In2ScSbSe3Te3 (space group Imm2) | DFT-PBEsol (remark: doubtful: the cell and its end members may not have kept one structure) | mixing energy relative to In2Sb2Se3Te3 and In2Sc2Se3Te3 in the Imm2 structure: 19.41 meV/atom